Simulation summary

HSE predicts that a complex of a substitutional Sn impurity at the Hf site and a substitutional W impurity at the Hf site (Sn_Hf–W_Hf) in monoclinic HfO2 (most favourable atomic arrangement for each defect charge) (remark: the supercell may bias an open shell's anisotropy; not checked against measurements) has a slope of the formation energy with tensile biaxial strain in the (001) plane (charge +1, Fermi level at the valence band top) of 170 meV/% and a slope of the formation energy with tensile strain under uniaxial stress along [100] (charge +1, Fermi level at the valence band top) of 58 meV/%.
DD-r²SCAN predicts that a complex of a substitutional Y impurity at the Al site and a substitutional Zr impurity at the Al site (Y_Al–Zr_Al) in α-Al2O3 in R-3c, rhombohedral (most favourable atomic arrangement for each defect charge) (remark: the supercell may bias an open shell's anisotropy; not checked against measurements) has a slope of the formation energy with tensile biaxial strain in the (001) plane (charge -1, Fermi level at the valence band top) of -889 meV/%, a slope of the formation energy with tensile strain under uniaxial stress along [100] (charge -1, Fermi level at the valence band top, minimum over orientations) of -359 meV/% and a slope of the formation energy with tensile strain under uniaxial stress along [100] (charge -1, Fermi level at the valence band top, maximum over orientations) of -287 meV/%.